Relaxed structures from a DFT study of these cases:
- an O vacancy with added H near the interface of HfO2/SiO2 on Si(001) (model 2)
- an O vacancy near the interface of HfO2/SiO2 on Si(001) (model 2)

They can include metastable forms and reference structures, such as a clean host or a free molecule. Learned potentials proposed many of the starting structures, and made any amorphous part.

A periodic cell (H5Hf33O129Si122, net moment 1 μB), relaxed in r2SCAN:
289
Lattice="10.8885 0 0 0 10.8885 0 -0.2638 -0.329 39.0348" pbc="T T T"
O 7.951 8.015 0.197
O 2.747 8.097 0.246
O 2.663 2.605 0.351
Si 7.358 1.654 0.631
Si 1.659 6.92 0.585
Si 9.026 9.202 0.56
Si 1.572 1.454 0.739
Si 8.973 3.468 0.718
Si 6.837 6.909 0.676
Si 3.845 9.221 0.738
Si 3.747 3.74 0.798
Si 10.783 8.051 1.732
Si 5.467 2.553 1.855
Si 8.027 5.269 1.909
Si 10.771 2.567 1.962
Si 2.672 10.759 2.042
Si 8.097 10.791 2.042
Si 2.623 5.345 2.068
Si 5.369 8.066 2.081
Si 9.463 6.672 3.201
Si 4.093 1.24 3.316
Si 1.207 3.979 3.346
Si 6.695 3.951 3.327
Si 1.219 9.371 3.266
Si 9.518 1.185 3.396
Si 4.022 6.666 3.408
Si 6.699 9.471 3.401
Si 2.665 2.614 4.64
Si 8.116 8.042 4.632
Si 8.098 2.593 4.671
Si 5.368 5.291 4.735
Si 10.763 5.353 4.685
Si 2.604 8.047 4.671
Si 10.844 10.715 4.733
Si 5.351 10.793 4.77
Si 1.329 1.233 6.03
Si 1.262 6.69 6.047
Si 6.75 6.688 6.029
Si 6.742 1.265 6.076
Si 3.988 3.954 6.077
Si 9.43 3.97 6.051
Si 3.962 9.403 6.063
Si 9.447 9.379 6.066
Si 5.381 2.617 7.437
Si 10.834 2.601 7.375
Si 2.627 5.338 7.414
Si 8.083 5.336 7.418
Si 5.358 8.036 7.39
Si 10.812 8.037 7.433
Si 2.64 10.773 7.439
Si 8.087 10.767 7.415
Si 4.022 1.242 8.774
Si 9.463 1.255 8.752
Si 1.282 3.965 8.768
Si 6.733 3.996 8.804
Si 3.994 6.696 8.785
Si 9.443 6.685 8.787
Si 1.27 9.409 8.8
Si 6.717 9.393 8.762
Si 2.669 2.617 10.113
Si 8.155 2.656 10.134
Si 10.794 5.313 10.13
Si 8.075 8.043 10.14
Si 5.373 10.761 10.121
Si 10.767 10.758 10.132
Si 5.354 5.347 10.157
Si 2.647 8.067 10.174
Si 6.779 1.249 11.408
Si 1.267 1.254 11.408
Si 4.026 3.956 11.517
Si 1.24 6.674 11.488
Si 6.723 6.699 11.525
Si 4.025 9.443 11.537
Si 9.401 9.409 11.531
Si 9.493 4.008 11.592
Si 2.595 -0.045 12.794
Si 5.472 2.57 12.802
Si 2.619 5.328 12.832
Si 8.052 -0.059 12.869
Si 0.042 2.618 12.869
Si 10.755 8.021 12.872
Si 5.422 8.102 12.895
Si 8.081 5.362 12.954
Si 3.99 1.32 14.128
Si 4.018 6.689 14.138
Si 1.261 9.431 14.128
Si 9.51 1.272 14.165
Si 1.446 3.898 14.325
Si 6.769 3.889 14.289
Si 6.663 9.568 14.332
Si 9.321 6.825 14.375
Si 10.325 4.834 14.961
Si 5.011 4.986 15.375
Si 2.798 8.229 15.398
Si 3.469 3.186 15.492
Si 10.657 10.613 15.484
Si 8.406 2.731 15.622
Si 4.873 10.59 15.566
Si 8.275 8.571 15.711
O 3.863 9.35 15.95
O 9.475 3.929 16.057
O 9.524 9.566 16.089
H 0.62 5.427 16.55
H 0.436 0.355 16.657
O 2.041 7.534 16.675
H 5.322 5.35 16.788
O 5.074 0.439 17.019
O 8.035 1.918 16.987
O 3.839 2.772 17.065
O 7.534 8.346 17.17
Si 1.171 6.434 17.458
Si 4.657 1.7 17.959
O -0.096 7.154 18.159
Si 7.597 1.446 18.478
O 2.117 5.577 18.474
O 7.554 10.697 18.538
Si 7.559 9.083 18.62
O 6.083 2.061 18.678
O 3.865 7.388 19.067
O 3.572 1.463 19.169
O 8.884 8.558 19.404
O 4.147 9.921 19.392
O 6.309 8.492 19.504
O 8.652 2.003 19.572
Si 10.311 7.8 19.562
Si 3.048 6.123 19.676
Si 4.731 8.498 19.867
Si 3.615 0.281 20.24
O 4.164 5.113 20.227
O 0.588 8.665 20.207
O 10.473 3.766 20.575
O 9.927 6.535 20.565
Si 9.651 2.364 20.824
O 6.767 5.747 20.778
O 1.996 6.485 20.888
O 2.201 10.711 20.942
O 10.727 1.112 21.004
Si 5.391 5.069 21.285
O 4.228 8.322 21.419
O 4.553 0.632 21.494
O 5.541 3.519 21.68
Hf 8.244 6.649 21.719
Hf 1.926 8.447 21.7
O 6.966 10.426 21.716
Hf 0.248 5.206 21.83
Si 1.004 0.492 21.926
O 8.773 2.412 22.197
O 9.097 8.595 22.225
Si 5.675 0.175 22.518
O 6.812 7.919 22.643
Si 7.698 9.317 22.661
O 0.649 9.951 22.664
O 9.192 5.392 22.833
O 5.053 5.725 22.792
O 1.654 1.516 22.948
O 0.553 7.31 22.963
O 0.007 3.669 23.062
O 2.045 4.983 23.136
O 6.078 1.448 23.454
O 2.9 8.151 23.511
Hf 5.401 3.477 23.619
Hf 4.907 7.685 23.622
O 5.375 9.939 23.681
Hf 9.122 3.309 23.928
Hf 10.356 8.831 24.041
Hf 1.626 3.149 24.126
O 8.135 10.024 24.053
O 3.681 2.739 24.313
O 7.193 3.954 24.269
Hf 1.949 6.528 24.471
O 8.938 7.693 24.981
Hf 6.693 0.345 25.222
O -0.121 2.386 25.215
O 3.807 6.514 25.177
O 8.267 1.828 25.264
O 0.629 5.197 25.345
O 6.137 7.47 25.285
O 0.072 10.232 25.411
O 0.65 7.805 25.616
O 5.207 4.315 25.858
O 9.089 4.452 25.924
O 5.832 1.9 26.14
O 2.056 3.329 26.142
Hf 9.96 6.309 26.127
Hf 9.806 0.805 26.283
Hf 3.914 2.661 26.427
Hf 7.167 3.558 26.392
O 5.718 9.983 26.439
Hf 7.477 8.514 26.462
O 8.218 10.438 26.533
Hf 5.16 6.232 26.75
Hf 0.228 3.683 27.024
O 3.315 0.867 27.198
Hf 1.214 9.419 27.152
O 3.093 8.706 27.273
O 6.843 5.197 27.521
O 8.948 7.514 27.488
O 9.726 2.301 27.679
O 0.051 0.023 27.882
O -0.161 5.53 27.867
O 6.235 7.724 27.854
Hf 4.51 10.051 28.135
O 3.811 6.091 28.233
O 7.238 2.761 28.299
O 3.853 3.364 28.333
O 1.116 2.662 28.513
O 0.747 8.028 28.492
O 6.457 10.048 29.089
Hf 2.835 1.705 29.154
Hf 2.724 7.6 29.238
O 2.355 10.188 29.183
Hf 9.917 7.102 29.297
O 4.636 0.804 29.376
Hf 10.483 1.347 29.443
Hf 7.161 4.459 29.517
O 8.604 0.697 29.614
Hf 6.608 1.235 29.562
O 8.871 5.411 29.735
O 4.419 8.547 29.656
Hf 6.373 8.061 29.91
Hf 4.102 4.648 29.997
O 5.9 5.966 29.985
O 8.513 8.361 30.091
O 5.662 3.141 30.262
O 1.428 1.216 30.516
O 2.689 5.942 30.5
O 2.897 3.155 30.814
O 10.487 10.399 30.789
O 10.462 2.822 31.029
O -0.168 6.422 30.999
O 1.853 8.186 31.043
Hf 1.62 10.155 31.18
Hf 8.508 10.266 31.239
O 7.843 3.783 31.369
O 7.025 1.074 31.499
Hf 9.692 4.695 31.563
O 6.752 9.178 31.673
Hf 1.356 2.685 32.022
O 3.369 10.384 32.046
O 4.93 4.68 32.137
Hf 1.551 6.504 32.237
Hf 6.151 2.835 32.321
O 0.799 4.559 32.472
O 5.407 7.369 32.553
O 1.109 0.703 32.919
O 4.722 1.568 32.904
Si 4.748 5.969 33.136
Si 6.177 8.696 33.122
O 8.843 10.323 33.211
Si 4.186 0.106 33.288
O 9.006 5.377 33.269
O 3.187 6.235 33.341
O 0.588 7.606 33.568
O 5.27 9.872 33.757
O 6.582 3.316 34.179
O 7.401 8.406 34.154
Si 1.661 0.901 34.43
O 1.59 2.602 34.375
O 5.615 5.75 34.472
O 3.146 0.32 34.556
Si 8.543 9.52 34.587
Si 9.253 5.146 34.837
O 10.201 3.814 34.987
Si 0.048 7.647 35.075
Si 6.411 4.541 35.197
O 9.916 8.902 35.209
Si 0.812 3.568 35.517
O 10.053 6.362 35.504
O 0.754 0.393 35.653
O 1.644 4.905 35.749
O 7.889 4.987 35.678
O 7.899 10.386 35.817
O 1.345 7.55 36.082
O 5.507 4.268 36.508
Si 1.945 6.178 36.73
O 0.74 2.672 36.86
O 3.563 6.194 36.911
Si 0.228 1.137 37.006
O 9.516 1.096 37.084
Si 8.345 -0.012 37.29
Si 4.697 5.204 37.544
O 7.12 0.693 38.112
O 1.167 5.904 38.144
O 8.994 9.663 38.174
O 0.845 0.475 38.337
H 9.089 3.527 38.368
O 5.762 6.086 38.384
O 3.935 4.141 38.469
H 4.213 9.491 38.569

A periodic cell (H5Hf33O129Si122, net moment 1 μB), relaxed in r2SCAN:
289
Lattice="10.8885 0 0 0 10.8885 0 -0.2638 -0.329 39.0348" pbc="T T T"
O 7.945 8.033 0.231
O 2.744 8.12 0.28
O 2.66 2.628 0.383
Si 1.658 6.939 0.614
Si 9.024 9.218 0.588
Si 7.365 1.672 0.652
Si 6.83 6.925 0.704
Si 1.572 1.472 0.761
Si 8.975 3.49 0.751
Si 3.747 3.761 0.828
Si 3.842 9.242 0.775
Si 10.78 8.069 1.766
Si 5.467 2.571 1.881
Si 8.024 5.289 1.943
Si 10.77 2.584 1.994
Si 2.622 5.366 2.101
Si 5.365 8.083 2.116
Si 2.667 10.782 2.077
Si 8.096 10.81 2.07
Si 9.458 6.694 3.239
Si 4.089 1.265 3.35
Si 1.213 9.395 3.303
Si 9.511 1.207 3.43
Si 1.204 4.002 3.382
Si 6.688 3.971 3.36
Si 4.015 6.689 3.446
Si 6.696 9.493 3.433
Si 2.662 2.639 4.68
Si 8.091 2.615 4.709
Si 10.759 5.376 4.726
Si 2.599 8.073 4.712
Si 8.111 8.067 4.672
Si 5.362 5.313 4.773
Si 10.837 10.739 4.772
Si 5.348 10.818 4.805
Si 1.32 1.259 6.069
Si 6.734 1.289 6.12
Si 3.982 3.98 6.122
Si 9.42 3.994 6.09
Si 1.256 6.719 6.093
Si 6.743 6.712 6.068
Si 3.958 9.433 6.102
Si 9.441 9.405 6.111
Si 10.824 2.627 7.417
Si 5.352 8.064 7.429
Si 5.373 2.644 7.484
Si 2.622 5.368 7.463
Si 8.074 5.361 7.461
Si 10.802 8.065 7.484
Si 2.634 10.803 7.48
Si 8.081 10.793 7.462
Si 4.005 1.276 8.824
Si 9.456 1.282 8.802
Si 1.263 3.999 8.812
Si 3.989 6.733 8.834
Si 9.432 6.705 8.837
Si 1.269 9.441 8.848
Si 6.71 9.417 8.809
Si 6.722 4.027 8.855
Si 2.65 2.663 10.162
Si 8.143 2.682 10.184
Si 10.783 5.343 10.194
Si 5.344 5.386 10.216
Si 2.635 8.092 10.228
Si 8.068 8.063 10.195
Si 5.354 10.782 10.16
Si 10.77 10.792 10.189
Si 6.756 1.274 11.438
Si 1.256 1.307 11.475
Si 3.981 4.023 11.57
Si 9.474 4.03 11.649
Si 1.233 6.703 11.558
Si 6.716 6.729 11.601
Si 9.419 9.414 11.575
Si 4.009 9.47 11.588
Si 5.431 2.618 12.796
Si 2.586 -0.006 12.851
Si 8.055 -0.048 12.86
Si 0.022 2.647 12.951
Si 2.572 5.368 12.951
Si 8.056 5.378 13.021
Si 10.754 8.025 12.965
Si 5.387 8.123 12.97
Si 3.973 1.402 14.144
Si 9.471 1.269 14.186
Si 1.257 9.477 14.196
Si 6.696 3.903 14.306
Si 3.96 6.75 14.264
Si 6.709 9.587 14.328
Si 1.327 3.973 14.46
Si 9.373 6.743 14.472
Si 4.961 5.004 15.426
Si 3.393 3.228 15.547
Si 2.839 8.399 15.529
Si 10.615 10.631 15.53
Si 4.983 10.719 15.529
Si 8.285 2.679 15.613
Si 10.44 4.974 15.669
Si 8.279 8.527 15.716
O 3.983 9.488 15.89
H 1.254 6.101 15.983
O 9.289 3.883 16.088
O 9.513 9.539 16.109
H 0.359 0.389 16.713
H 5.31 5.318 16.842
O 5.161 0.537 16.994
O 7.931 1.828 16.959
O 2.199 8.025 17.003
O 3.821 2.808 17.108
O 7.497 8.332 17.162
Si 1.342 6.692 17.335
Si 4.665 1.733 17.974
O -0.06 7.132 18.029
O 2.164 5.638 18.285
Si 7.56 1.413 18.483
Si 7.566 9.054 18.616
O 7.519 10.665 18.574
O 6.073 2.076 18.742
O 3.999 7.262 19.035
O 3.559 1.389 19.134
O 8.92 8.518 19.342
O 4.165 9.834 19.332
O 8.666 1.963 19.527
Si 10.343 7.741 19.457
O 6.36 8.445 19.548
Si 3.074 6.039 19.571
Si 4.766 8.426 19.84
O 4.125 4.964 20.144
O 0.616 8.595 20.123
Si 3.631 0.194 20.187
O 10.504 3.677 20.54
O 9.94 6.476 20.452
O 6.724 5.674 20.693
Si 9.672 2.281 20.781
O 2.011 6.405 20.776
O 10.741 1.022 20.94
O 2.222 10.626 20.901
Si 5.362 4.97 21.206
O 4.579 0.562 21.425
O 4.203 8.26 21.371
O 5.551 3.43 21.629
Hf 8.223 6.604 21.579
Hf 1.946 8.361 21.62
Hf 0.237 5.149 21.767
O 6.977 10.373 21.769
Si 1.015 0.409 21.873
O 8.802 2.312 22.16
O 9.067 8.555 22.238
Si 5.636 0.093 22.514
O 6.777 7.812 22.567
O 0.663 9.865 22.607
O 9.143 5.342 22.693
O 5.015 5.628 22.717
Si 7.641 9.21 22.692
O 1.634 1.453 22.898
O 0.553 7.21 22.882
O -0.022 3.661 23.055
O 2.044 4.903 23.071
O 2.871 8.059 23.448
O 6.004 1.366 23.468
Hf 5.38 3.463 23.567
Hf 4.883 7.629 23.57
O 5.263 9.823 23.608
Hf 9.098 3.231 23.887
Hf 10.398 8.716 23.972
Hf 1.603 3.08 24.084
O 7.18 3.885 24.226
O 7.942 9.824 24.164
O 3.672 2.725 24.288
Hf 1.96 6.435 24.412
O 8.967 7.585 24.902
O 3.802 6.466 25.144
Hf 6.654 0.334 25.242
O 8.256 1.769 25.233
O -0.14 2.315 25.166
O 6.125 7.44 25.22
O 0.643 5.126 25.314
O 0.017 10.139 25.362
O 0.669 7.725 25.549
O 5.215 4.321 25.819
O 9.082 4.399 25.87
O 2.03 3.248 26.105
Hf 9.978 6.243 26.091
O 5.821 1.903 26.159
Hf 9.8 0.744 26.26
Hf 7.539 8.491 26.323
Hf 3.919 2.702 26.396
Hf 7.161 3.544 26.367
O 5.669 9.982 26.417
O 8.198 10.426 26.558
Hf 5.175 6.248 26.724
Hf 0.215 3.621 26.991
Hf 1.184 9.329 27.101
O 3.088 8.758 27.188
O 3.35 0.938 27.259
O 8.996 7.512 27.412
O 6.841 5.181 27.494
O 9.733 2.238 27.65
O 0.083 -0.021 27.843
O 10.698 5.453 27.835
O 6.323 7.726 27.767
Hf 4.475 10.098 28.115
O 3.839 6.177 28.227
O 7.246 2.754 28.281
O 3.87 3.481 28.293
O 0.754 7.926 28.432
O 1.114 2.661 28.505
O 6.462 10.096 29.04
Hf 2.91 1.87 29.169
O 2.331 9.967 29.202
Hf 9.924 7.068 29.258
Hf 2.724 7.692 29.26
O 4.604 0.8 29.441
Hf 10.528 1.31 29.421
Hf 7.165 4.452 29.492
O 8.621 0.729 29.64
Hf 6.606 1.235 29.56
O 4.482 8.566 29.601
O 8.872 5.395 29.718
Hf 6.441 8.107 29.795
Hf 4.14 4.769 29.982
O 5.946 6.009 29.955
O 8.573 8.396 30.021
O 5.643 3.17 30.237
O 1.524 1.205 30.477
O 2.725 6.015 30.516
O 2.896 3.261 30.79
O 10.511 10.439 30.791
O 10.502 2.796 31.008
O -0.159 6.384 30.967
O 1.803 8.182 31.078
Hf 1.645 10.15 31.183
Hf 8.531 10.282 31.242
O 7.847 3.756 31.34
O 6.996 1.069 31.5
Hf 9.7 4.664 31.542
O 6.808 9.117 31.64
Hf 1.388 2.689 32.007
O 4.962 4.744 32.115
O 3.388 10.328 32.063
Hf 1.539 6.489 32.245
Hf 6.129 2.859 32.297
O 0.791 4.541 32.474
O 5.327 7.437 32.639
O 4.639 1.625 32.815
O 1.149 0.725 32.916
Si 6.191 8.729 33.106
Si 4.732 5.996 33.159
O 8.85 10.339 33.217
Si 4.202 0.14 33.255
O 9.013 5.337 33.253
O 3.158 6.186 33.364
O 0.567 7.579 33.576
O 5.369 9.988 33.706
O 6.523 3.3 34.175
O 7.402 8.423 34.153
Si 1.698 0.92 34.432
O 1.617 2.617 34.386
O 3.188 0.342 34.548
O 5.606 5.747 34.485
Si 8.543 9.532 34.594
Si 9.25 5.124 34.826
O 10.214 3.806 34.994
Si 0.029 7.636 35.082
Si 6.39 4.527 35.2
O 9.914 8.905 35.214
Si 0.824 3.57 35.527
O 10.021 6.357 35.501
O 0.797 0.401 35.659
O 7.883 4.944 35.658
O 1.64 4.914 35.776
O 7.907 10.392 35.834
O 1.322 7.548 36.097
O 5.503 4.279 36.529
Si 1.938 6.188 36.753
O 0.756 2.675 36.871
O 3.558 6.209 36.934
Si 0.254 1.137 37.012
O 9.541 1.089 37.085
Si 8.36 -0.004 37.305
Si 4.695 5.219 37.564
O 7.143 0.714 38.132
O 1.168 5.923 38.174
O 8.996 9.672 38.2
O 0.861 0.488 38.356
H 9.095 3.547 38.402
O 5.761 6.101 38.409
O 3.936 4.161 38.498
H 4.212 9.515 38.608

A periodic cell (H5Hf33O129Si122, charge -1), relaxed in r2SCAN:
289
Lattice="10.8885 0 0 0 10.8885 0 -0.2638 -0.329 39.0348" pbc="T T T"
O 7.948 8.017 0.194
O 2.744 8.092 0.248
O 2.663 2.604 0.352
Si 7.358 1.657 0.644
Si 1.654 6.919 0.606
Si 9.024 9.202 0.57
Si 1.575 1.451 0.75
Si 8.973 3.467 0.731
Si 6.838 6.91 0.685
Si 3.842 9.215 0.75
Si 3.743 3.739 0.812
Si 10.778 8.051 1.746
Si 5.464 2.552 1.865
Si 8.026 5.268 1.916
Si 10.77 2.561 1.969
Si 8.093 10.789 2.05
Si 2.619 5.342 2.083
Si 5.366 8.061 2.091
Si 2.671 10.754 2.052
Si 9.459 6.668 3.211
Si 4.091 1.236 3.326
Si 6.695 3.95 3.336
Si 1.217 9.369 3.279
Si 9.516 1.181 3.404
Si 1.203 3.973 3.356
Si 4.021 6.662 3.421
Si 6.697 9.466 3.411
Si 2.661 2.608 4.65
Si 8.113 8.036 4.642
Si 8.097 2.59 4.68
Si 5.366 5.286 4.747
Si 10.758 5.347 4.695
Si 2.602 8.042 4.684
Si 10.84 10.711 4.745
Si 5.349 10.789 4.781
Si 1.327 1.227 6.042
Si 6.747 6.683 6.041
Si 6.741 1.262 6.086
Si 3.984 3.948 6.085
Si 9.428 3.965 6.065
Si 1.258 6.682 6.058
Si 3.96 9.399 6.076
Si 9.445 9.371 6.075
Si 5.375 2.613 7.444
Si 10.833 2.595 7.388
Si 2.623 5.331 7.424
Si 8.08 5.332 7.431
Si 5.354 8.03 7.404
Si 10.808 8.03 7.443
Si 8.085 10.757 7.422
Si 2.637 10.766 7.453
Si 4.019 1.237 8.786
Si 9.462 1.24 8.755
Si 1.282 3.958 8.781
Si 6.722 3.991 8.809
Si 3.988 6.687 8.797
Si 9.44 6.681 8.799
Si 1.267 9.4 8.812
Si 6.718 9.385 8.774
Si 2.666 2.606 10.127
Si 8.158 2.654 10.12
Si 10.788 5.302 10.135
Si 10.767 10.75 10.14
Si 5.373 10.756 10.13
Si 5.35 5.346 10.166
Si 8.068 8.033 10.152
Si 2.641 8.055 10.19
Si 6.785 1.249 11.406
Si 1.255 1.251 11.424
Si 4.021 3.955 11.525
Si 1.233 6.659 11.508
Si 6.728 6.68 11.542
Si 4.023 9.438 11.546
Si 9.403 9.397 11.538
Si 9.488 3.995 11.592
Si 2.592 -0.05 12.793
Si 5.479 2.571 12.8
Si 8.06 -0.062 12.868
Si 0.036 2.642 12.891
Si 2.609 5.306 12.856
Si 10.739 8.006 12.893
Si 5.424 8.096 12.89
Si 8.123 5.343 12.982
Si 3.994 1.318 14.123
Si 4.022 6.682 14.138
Si 1.261 9.42 14.132
Si 9.513 1.273 14.165
Si 6.789 3.878 14.291
Si 6.666 9.565 14.328
Si 1.435 3.901 14.372
Si 9.332 6.812 14.415
Si 10.161 4.666 14.795
Si 5.032 4.983 15.368
Si 2.809 8.226 15.399
Si 3.48 3.191 15.476
Si 4.88 10.585 15.545
Si 10.659 10.612 15.482
Si 8.407 2.714 15.636
Si 8.292 8.576 15.698
O 3.87 9.352 15.955
O 9.465 3.9 16.125
O 9.522 9.584 16.123
H 0.658 5.418 16.489
H 0.446 0.361 16.648
O 2.074 7.544 16.701
H 5.359 5.354 16.778
O 5.096 0.427 17.009
O 8.022 1.866 16.991
O 3.853 2.771 17.06
O 7.547 8.335 17.171
Si 1.176 6.409 17.402
Si 4.665 1.689 17.934
O -0.085 7.143 18.129
Si 7.589 1.416 18.477
O 2.1 5.548 18.457
Si 7.562 9.053 18.618
O 7.559 10.666 18.586
O 6.079 2.034 18.695
O 3.882 7.336 19.049
O 3.567 1.433 19.141
O 8.863 8.492 19.44
O 4.133 9.878 19.371
Si 10.324 7.774 19.524
O 6.31 8.464 19.514
O 8.644 1.976 19.58
Si 3.043 6.078 19.642
Si 4.729 8.46 19.84
Si 3.625 0.255 20.207
O 4.15 5.061 20.211
O 0.582 8.649 20.197
O 9.959 6.509 20.541
O 10.486 3.715 20.584
O 6.756 5.718 20.744
Si 9.654 2.315 20.814
O 2.002 6.453 20.87
O 2.218 10.684 20.935
O 10.732 1.065 20.993
Si 5.387 5.028 21.252
O 4.208 8.283 21.392
O 4.575 0.615 21.452
Hf 8.239 6.651 21.637
O 5.561 3.482 21.663
Hf 1.947 8.413 21.652
Hf 0.242 5.182 21.797
O 6.98 10.426 21.8
Si 1.017 0.458 21.911
O 8.794 2.355 22.204
O 9.077 8.613 22.292
Si 5.633 0.143 22.536
O 6.782 7.868 22.595
Si 7.644 9.266 22.723
O 0.674 9.917 22.657
O 9.148 5.377 22.759
O 5.042 5.672 22.77
O 1.643 1.498 22.937
O 0.554 7.258 22.94
O -0.013 3.693 23.089
O 2.056 4.94 23.121
O 6.002 1.412 23.499
O 2.875 8.108 23.483
Hf 5.381 3.512 23.597
Hf 4.885 7.681 23.591
O 5.256 9.872 23.63
Hf 9.103 3.285 23.914
Hf 10.411 8.762 24.004
Hf 1.608 3.121 24.119
O 7.928 9.871 24.203
O 3.678 2.76 24.322
O 7.179 3.929 24.263
Hf 1.962 6.482 24.446
O 8.97 7.636 24.938
O -0.137 2.36 25.204
O 3.806 6.513 25.174
O 6.13 7.484 25.245
Hf 6.654 0.381 25.267
O 8.256 1.815 25.266
O 0.641 5.172 25.351
O 0.024 10.186 25.399
O 0.673 7.77 25.597
O 5.214 4.358 25.85
O 9.084 4.442 25.909
O 2.035 3.296 26.14
Hf 9.976 6.289 26.119
O 5.824 1.941 26.203
Hf 9.801 0.788 26.289
Hf 7.54 8.537 26.346
Hf 3.921 2.737 26.421
Hf 7.164 3.583 26.393
O 5.67 10.021 26.439
O 8.199 10.471 26.591
Hf 5.177 6.289 26.744
Hf 0.216 3.666 27.019
Hf 1.19 9.372 27.13
O 3.093 8.786 27.214
O 3.344 0.969 27.278
O 8.992 7.552 27.444
O 6.843 5.219 27.521
O 9.736 2.28 27.682
O 6.32 7.765 27.789
O 0.087 0.021 27.872
O -0.189 5.5 27.867
Hf 4.479 10.128 28.136
O 3.842 6.208 28.248
O 7.258 2.791 28.306
O 3.869 3.509 28.322
O 1.115 2.704 28.535
O 0.756 7.969 28.464
O 6.465 10.127 29.061
Hf 2.907 1.895 29.188
O 2.336 10.007 29.219
Hf 9.929 7.101 29.281
Hf 2.728 7.719 29.278
Hf 10.529 1.347 29.445
O 4.609 0.834 29.455
Hf 7.168 4.485 29.514
Hf 6.611 1.267 29.573
O 4.482 8.598 29.624
O 8.624 0.758 29.656
O 8.872 5.431 29.744
Hf 6.438 8.134 29.817
Hf 4.141 4.793 30.004
O 5.944 6.04 29.979
O 8.571 8.425 30.049
O 5.648 3.199 30.253
O 1.522 1.235 30.497
O 2.721 6.038 30.529
O 2.901 3.283 30.816
O 10.514 10.462 30.801
O 10.501 2.822 31.036
O -0.155 6.416 30.989
O 1.816 8.211 31.1
Hf 1.647 10.178 31.199
Hf 8.533 10.303 31.251
O 7.852 3.782 31.357
O 6.997 1.096 31.514
Hf 9.703 4.695 31.564
O 6.798 9.153 31.653
Hf 1.39 2.714 32.029
O 4.962 4.765 32.13
O 3.397 10.361 32.07
Hf 6.134 2.88 32.31
Hf 1.545 6.515 32.264
O 0.796 4.569 32.489
O 5.33 7.457 32.642
O 4.649 1.647 32.842
O 1.149 0.735 32.92
Si 6.191 8.75 33.117
Si 4.739 6.019 33.173
O 8.859 10.35 33.221
Si 4.206 0.161 33.272
O 9.01 5.367 33.269
O 3.166 6.212 33.379
O 0.569 7.601 33.589
O 5.365 10.001 33.726
O 6.548 3.325 34.176
O 7.408 8.434 34.151
Si 1.692 0.929 34.438
O 1.608 2.627 34.383
O 5.623 5.77 34.491
O 3.184 0.358 34.558
Si 8.548 9.543 34.599
Si 9.25 5.143 34.843
O 10.206 3.818 34.993
Si 0.035 7.651 35.098
Si 6.398 4.544 35.209
O 9.916 8.917 35.222
Si 0.816 3.579 35.531
O 10.028 6.371 35.515
O 0.784 0.406 35.651
O 7.885 4.967 35.677
O 1.635 4.923 35.761
O 7.9 10.403 35.825
O 1.331 7.556 36.103
O 5.492 4.269 36.513
Si 1.94 6.186 36.755
O 0.749 2.676 36.865
O 3.559 6.201 36.921
Si 0.244 1.137 37.011
O 9.532 1.091 37.075
Si 8.353 -0.006 37.303
Si 4.691 5.208 37.56
O 7.13 0.705 38.116
O 1.16 5.903 38.16
O 8.996 9.664 38.179
O 0.86 0.473 38.337
H 9.085 3.518 38.376
O 5.766 6.087 38.385
O 3.927 4.145 38.478
H 4.208 9.483 38.576
